First-principles data

HSE06 hybrid DFT predicts that substitutional La on the Hf site adjacent to a missing O atom (La_Hf–V_O) in hafnium(IV) silicate (space group No. 141) (charge +2, spin 1/2, about C1 symmetry, nucleus: O with 1 Si at 1.64 Å and 2 Hf at 2.11 to 2.26 Å, 2.68 Å from the atom with the most spin) (remark: the defect's images may have set the spin's place) has a ¹⁷O hyperfine coupling (A_xx + A_yy + A_zz)/3 of -5.55 MHz, a ¹⁷O dipolar hyperfine coupling T (A∥ = a_iso + 2T) of -2.38 MHz, a ¹⁷O quadrupolar coupling constant C_Q of 3.35 MHz, a η_EFG of 0.82, a local spin population from Voronoi analysis of 0.012 electrons and a l = 0 projected spin population in the atom's PAW sphere of 0.001 electrons.

r2SCAN meta-GGA predicts that platinum cobaltate (space group No. 166) (delafossite structure, in shear on (0001) along [01-10], other stresses relaxed) has an elastic strain energy per atom at a shear strain of 1.4% of 0.5 meV atom⁻¹, an elastic strain energy per atom at a shear strain of 3.5% of 3.3 meV atom⁻¹, an elastic strain energy per atom at a shear strain of 7% of 13.4 meV atom⁻¹, an elastic strain energy per atom at a shear strain of 10.5% of 30.5 meV atom⁻¹, an elastic strain energy per atom at a shear strain of 14% of 54.9 meV atom⁻¹ and an elastic strain energy per atom at a shear strain of 17.5% of 87.2 meV atom⁻¹.

r2SCAN ΔSCF on r2SCAN+rVV10 geometries predicts that an F atom (bonded to Ge of the surface) of reacted XeF2 (split into Xe (with no bond to the surface) and 2 × F (on Ge)) on Ge(100)-(2×1) with one OH and one H coadsorbed on each dimer in a non-alternating arrangement along the row (surface coverage 0.78 nm⁻²) (remark: its lab check passed, but had no case like this; other products may be lower) has an E_B(F 1s) (adsorbate-free surface E_vac = 0, calibrated to one experimental line) of 689.32 eV.

GGA-PBEsol gives wurtzite AlN with silicon substituted on 6.25% of cation sites and a compensating cation-vacancy concentration of 2.08% of cation sites (biaxially strained (0%) (0001) film, single Al44Si3N48 SQS, coherent polarization reversal through the layered hexagonal phase) (remark: the same calculation in r2SCAN+rVV10 missed its lab check; real films switch at far lower fields) an ideal coercive field from the steepest point of the switching energy profile, forward of 33.9 MV/cm and a homogeneous-switching coercive field from the path's steepest slope, backward of 33.9 MV/cm.